Computed values

Ca₂LiPt₄Ge₃ [#115]
functional: r2SCAN
crystallographic density Dx: 9.846 g/cm³
average nearest-neighbor distance ⟨dNN⟩: 2.612 angstrom
unit-cell edge length a: 4.175 angstrom
average Li-site bond length (4 nearest neighbors): 2.521 angstrom

PbTiSe3 [Pm-3m]
functional: r2SCAN
crystallographic density Dx: 6.553 g/cm³
average nearest-neighbor distance ⟨dNN⟩: 2.705 angstrom
unit-cell edge length a: 4.996 angstrom
average Se-site bond length (2 nearest neighbors): 2.498 angstrom

ordered MgPt₂Al₀.₅Ga₁.₅ [#25]
functional: r2SCAN
crystallographic density Dx: 10.61 g/cm³
average nearest-neighbor distance ⟨dNN⟩: 2.590 angstrom

Zr3VMoC5 [Cm]
functional: r2SCAN
crystallographic density Dx: 6.859 g/cm³
average nearest-neighbor distance ⟨dNN⟩: 2.194 angstrom
unit-cell edge length a: 10.10 angstrom
b: 4.555 angstrom
lattice parameter c: 7.142 angstrom
β angle of the conventional unit cell: 134.9 °

SnCd₆Se₅Te₂ [#160]
functional: HSE06
crystallographic density Dx: 5.396 g/cm³
average nearest-neighbor distance ⟨dNN⟩: 2.725 angstrom
unit-cell edge length a: 4.404 angstrom
lattice parameter c: 79.32 angstrom
average Sn-site bond length (4 nearest neighbors): 3.039 angstrom

Ca₂N₂Cl [#15]
functional: r2SCAN
crystallographic density Dx: 2.804 g/cm³
average nearest-neighbor distance ⟨dNN⟩: 1.997 angstrom
unit-cell edge length a: 13.93 angstrom
b: 3.905 angstrom
lattice parameter c: 6.430 angstrom
β angle of the conventional unit cell: 103.4 °

Pd2PtAuZn [Cmcm]
functional: r2SCAN
crystallographic density Dx: 14.78 g/cm³
average nearest-neighbor distance ⟨dNN⟩: 2.679 angstrom
unit-cell edge length a: 4.055 angstrom
b: 18.34 angstrom
lattice parameter c: 4.052 angstrom
average Pt-site bond length (12 nearest neighbors): 2.846 angstrom

K₂CdSnCl₆ [#146]
functional: r2SCAN
crystallographic density Dx: 2.929 g/cm³
average nearest-neighbor distance ⟨dNN⟩: 2.753 angstrom
unit-cell edge length a: 7.470 angstrom
lattice parameter c: 18.37 angstrom
average Cl-site bond length (4 nearest neighbors): 2.974 angstrom

Mg₃Pb₃Se₅Te [#156]
functional: PBEsol
crystallographic density Dx: 5.212 g/cm³
average nearest-neighbor distance ⟨dNN⟩: 2.713 angstrom
unit-cell edge length a: 4.284 angstrom
lattice parameter c: 24.39 angstrom
average Pb-site bond length (4 nearest neighbors): 2.979 angstrom

Ni5Ag4 [I4/mmm]
functional: r2SCAN
crystallographic density Dx: 9.862 g/cm³
average nearest-neighbor distance ⟨dNN⟩: 2.505 angstrom
unit-cell edge length a: 7.995 angstrom
lattice parameter c: 3.819 angstrom
average Ni-site bond length (12 nearest neighbors): 2.645 angstrom

Pd₄CuAg [#12]
functional: r2SCAN
crystallographic density Dx: 11.13 g/cm³
average nearest-neighbor distance ⟨dNN⟩: 2.704 angstrom
unit-cell edge length a: 8.699 angstrom
b: 3.942 angstrom
lattice parameter c: 5.488 angstrom
β angle of the conventional unit cell: 108.8 °

MnSnS₄ [#10], spins antiparallel between neighbouring (010) planes
functional: r2SCAN+rVV10
crystallographic density Dx: 4.038 g/cm³
average nearest-neighbor distance ⟨dNN⟩: 2.412 angstrom

Ni3Ag6Sn2Bi [P3m1]
functional: r2SCAN
crystallographic density Dx: 9.990 g/cm³
average nearest-neighbor distance ⟨dNN⟩: 2.668 angstrom
unit-cell edge length a: 4.468 angstrom
lattice parameter c: 12.21 angstrom
average first-shell bond length around the Ag site: 2.908 angstrom

Al₆P₄SbAs [#21]
functional: r2SCAN
crystallographic density Dx: 3.002 g/cm³
average nearest-neighbor distance ⟨dNN⟩: 2.414 angstrom
unit-cell edge length a: 5.627 angstrom
b: 16.86 angstrom
lattice parameter c: 5.626 angstrom
average Al-site bond length (4 nearest neighbors): 2.437 angstrom

MoPtB₂ [#62]
functional: r2SCAN
crystallographic density Dx: 11.98 g/cm³
average nearest-neighbor distance ⟨dNN⟩: 2.025 angstrom
unit-cell edge length a: 5.454 angstrom
b: 3.198 angstrom
lattice parameter c: 9.937 angstrom
average Pt-site bond length (5 nearest neighbors): 2.295 angstrom

CTe₂ [#136]
functional: r2SCAN+D3(BJ)
crystallographic density Dx: 4.053 g/cm³
average nearest-neighbor distance ⟨dNN⟩: 1.904 angstrom
unit-cell edge length a: 6.885 angstrom
lattice parameter c: 4.619 angstrom
average first-shell bond length around the Te site: 1.904 angstrom

SrNiCu₄ [#187]
functional: r2SCAN
crystallographic density Dx: 7.267 g/cm³
average nearest-neighbor distance ⟨dNN⟩: 2.561 angstrom
unit-cell edge length a: 5.157 angstrom
lattice parameter c: 3.974 angstrom
average Ni-site bond length (6 nearest neighbors): 2.475 angstrom

SrPd₂In [#59]
functional: r2SCAN
crystallographic density Dx: 7.201 g/cm³
average nearest-neighbor distance ⟨dNN⟩: 2.814 angstrom
unit-cell edge length a: 4.601 angstrom
b: 7.140 angstrom
lattice parameter c: 5.830 angstrom
closest interatomic contact involving palladium: 2.705 angstrom

ordered NbSi₂.₅Ge₁.₅C₂ [#160], under 1 GPa pressure
functional: r2SCAN
crystallographic density Dx: 4.833 g/cm³
average nearest-neighbor distance ⟨dNN⟩: 2.074 angstrom
average first-shell bond length around the Nb site: 2.094 angstrom

NaGaGeSe₄ [#82]
functional: PBEsol
crystallographic density Dx: 4.284 g/cm³
average nearest-neighbor distance ⟨dNN⟩: 2.457 angstrom
unit-cell edge length a: 6.423 angstrom
lattice parameter c: 9.043 angstrom
average Na-site bond length (4 nearest neighbors): 2.905 angstrom

Ta5VRhNi [P1], P1 order with 50% unlike pairs
functional: r2SCAN
crystallographic density Dx: 14.45 g/cm³
average nearest-neighbor distance ⟨dNN⟩: 2.583 angstrom
unit-cell edge length a: 7.113 angstrom
b: 7.117 angstrom
lattice parameter c: 8.736 angstrom

FeIr₃ [#221], +1.6% uniaxial strain parallel to [001]
functional: PBEsol
crystallographic density Dx: 19.50 g/cm³
average nearest-neighbor distance ⟨dNN⟩: 2.652 angstrom
minimum first-shell coordination distance d_min of Fe: 2.652 angstrom
first-shell Fe bond distance (max.): 2.680 angstrom
mean ε_trans: -0.491 %
experiment: unstrained FeIr3 (chengdeite, Pm-3m): density 19.3 g/cm³ (X-ray density)

CaMn2O3 [Immm]
functional: r2SCAN
crystallographic density Dx: 4.612 g/cm³
average nearest-neighbor distance ⟨dNN⟩: 2.219 angstrom
unit-cell edge length a: 3.212 angstrom
b: 4.627 angstrom
lattice parameter c: 9.590 angstrom
average Mn-site bond length (4 nearest neighbors): 2.228 angstrom

Ni₂MnSb [#221]
functional: PBEsol
crystallographic density Dx: 8.843 g/cm³
average nearest-neighbor distance ⟨dNN⟩: 2.522 angstrom
unit-cell edge length a: 6.045 angstrom